Calculated properties

Co2CuBeSi4 in R-3m | DFT-r2SCAN | bulk modulus 166 GPa
Zr5TiNi6As5P in P21/m | DFT-r2SCAN | bulk modulus 173 GPa
Hf$_3$MoN$_4$ in Pm-3m | DFT-r2SCAN | bulk modulus 277 GPa
K2Ag8MnAl5F28 in P2/m | r²SCAN+rVV10 | bulk modulus 61 GPa
LiTaTeO$_6$ in R3 | DFT-r2SCAN | bulk modulus 125 GPa
Sc$_6$Ti$_{21}$C$_{26}$ in Fm-3m | DFT-PBEsol | bulk modulus 233 GPa
MgInAlTe4 in I-4 | r²SCAN+rVV10 | bulk modulus 30 GPa
Rb$_2$BaO$_2$ in R-3m | r²SCAN+rVV10 | bulk modulus 17 GPa
La$_{16}$FeIr$_7$O$_{48}$ in P-1 | DFT-r2SCAN | bulk modulus 82 GPa
NiRu2Al3 in Pmma | DFT-r2SCAN | bulk modulus 205 GPa
Hf$_2$Zr$_3$Ge$_5$ in I4/mmm | DFT-r2SCAN | bulk modulus 118 GPa
Hg$_5$In$_2$Te$_8$ in I-4m2 | r²SCAN+rVV10 | bulk modulus 34 GPa